monoclinic IrRuCo2Sc2 (C2/m, #12) by DFT (PBEsol) => energy of mixing from Sc2Ru3Ir and Sc2Co3Ir in the R-3m structure -3.006 meV/atom, Poisson's ratio (Hill average) 0.339, longitudinal speed of sound in a polycrystal 5.503 km/s, transverse speed of sound in a polycrystal 2.717 km/s, elastic Debye temperature 372.7 K